Computed values

## Cr1 Ir5 (Cmmm, #65), tungsten-on-chromium substitution (W_Cr), 1 of 6 replaced
hybrid DFT (HSE06) results
density of states within about 0.4 eV of the Fermi level: 0.596 states/eV per atom
spin polarisation near the Fermi level: 21.04 %
net spin moment of the cell: 6.811 μB
largest spin moment on one atom: 3.023 μB

## Hf2TiPt2Ni2As4 (Pm)
r2SCAN+rVV10 results
density of states within about 0.4 eV of the Fermi level: 0.322 states/eV per atom

## Nb3 Si2 (P4/mbm, #127)
r2SCAN+D3(BJ)-ATM results
density of states within about 0.4 eV of the Fermi level: 0.540 states/eV per atom

## barium ruthenium trioxide (BaRuO3) (P63mc, #186), fluorine-on-oxygen substitution (F_O), doped with 8.33% fluorine
DFT (r2SCAN) results
remark: doubtful: the cells may differ in a second way, such as a distortion that only some of them made, so their differences needn't come from the stated change
density of states within about 0.4 eV of the Fermi level: 0.508 states/eV per atom